Simulation summary

Within PBEsol, monoclinic Sn₂Ni₂CuAg₃ (space group Pm) (remark: doubtful: the average over energy may be far from the value at the Fermi level itself, and can even change the other way) is found to have an average DOS within approximately ±0.2 eV of the Fermi level of 0.430 states/eV per atom.

AlZr₂N MAX phase was studied in PBE, where its average DOS within approximately ±0.2 eV of the Fermi level equals 0.384 states/eV per atom.

Within PBEsol, monoclinic Ta₂I (space group C2/m) is found to have an average DOS within approximately ±0.2 eV of the Fermi level of 0.907 states/eV per atom, a mean magnitude of the group velocity on the Fermi surface of 3.614 10⁵ m/s, a Voigt–Reuss–Hill shear modulus of 58.85 GPa, a Hill Young's modulus E_H of 150.4 GPa, a ν (Hill average) of 0.278 and a polycrystalline longitudinal sound velocity of 3.800 km s⁻¹.

trigonal SiSbI (space group P3m1) was studied in LDA, where its average DOS within approximately ±0.2 eV of the Fermi level equals 0.459 states/eV per atom and its mean magnitude of the group velocity on the Fermi surface equals 5.582 10⁵ m/s.

cubic Laves phase NaAu₂ (on the lattice of Au2Bi) was studied in WC, where its average DOS within approximately ±0.2 eV of the Fermi level equals 0.242 states/eV per atom.

PtSi (space group Pm-3m) was studied in r2SCAN, where its average DOS within approximately ±0.2 eV of the Fermi level equals 0.302 states/eV per atom and its mean magnitude of the group velocity on the Fermi surface equals 10.50 10⁵ m/s.

Within LDA, cubic Te (space group Pm3̄m) is found to have an average DOS within approximately ±0.2 eV of the Fermi level of 0.597 states/eV per atom and a mean magnitude of the group velocity on the Fermi surface of 15.18 10⁵ m/s.

Within r2SCAN, PdNiGe2 (space group Pmc21) is found to have an average DOS within approximately ±0.2 eV of the Fermi level of 0.273 states/eV per atom.

TiMo3N2 (space group Imm2) (+2% biaxial strain in the (001) plane) was studied in PBEsol, where its average DOS within approximately ±0.2 eV of the Fermi level equals 0.436 states/eV per atom.

Within vdW-DF-cx, cubic NbAlPbLaO₆ (space group F4̄3m) (+2% biaxial strain in the (111) plane) is found to have an average DOS within approximately ±0.2 eV of the Fermi level of 0.483 states/eV per atom.

rhombohedral Cr₃VSi₄ (space group R3) (+2.4% biaxial strain in the (0001) plane, other dimensions held) was studied in PBEsol, where its average DOS within approximately ±0.2 eV of the Fermi level equals 0.960 states/eV per atom, its ΔE vs. the undeformed cell equals 20.50 meV/atom and its average in-plane stress (tensile positive) equals 10.66 GPa.

monoclinic Si₅C₃ (space group Pm) (+2% uniaxial strain along [100]) was studied in AM05, where its average DOS within approximately ±0.2 eV of the Fermi level equals 0.142 states/eV per atom.